- reaction Ru(CH2CHCHCH2)(PhEt)* + O* → Ru(cyclo[C(CHCH3)CHCHCHCHCH])(CH2CHCHCH2)* + OH* on Ru(10-11), PhEt: ethylbenzene: r²SCAN+rVV10//rev-vdW-DF2 (remark: the same calculation in rev-vdW-DF2 missed its lab check; the barrier may be far too high, as the path may not begin at the reactant's lowest pose) activation barrier from the separately adsorbed reactants 1.60 eV
- AlI* + H* → Al* + HI* on the Mo(111) surface: r²SCAN+rVV10//rev-vdW-DF2 (remark: the same calculation in rev-vdW-DF2 missed its lab check; only an estimate, as no saddle converged) activation barrier from the separately adsorbed reactants 2.36 eV